cubic FeScTe (F-43m, no. 216) was studied in r2SCAN, where its D_calc equals 6.51 g/cm^3, its decomposition energy (negative if stable) equals 513 meV/atom, its atomisation energy per atom equals 4.04 eV/atom and its density of states at the Fermi energy equals 0.47 per eV per atom.
Within r2SCAN, K2Cu2TiS4 (P42/mcm) is found to have a bulk modulus B0 of 37 GPa.
Within r2SCAN, rhombohedral Mg2InTaO6 (R3, no. 146) (elements: metals) is found to have a lowest antisite pair formation energy of 0.41 eV.
Within r2SCAN, the (010) surface plane of orthorhombic HfSnO4 (Cmmm, no. 65) is found to have a surface formation energy of 1.22 J/m^2.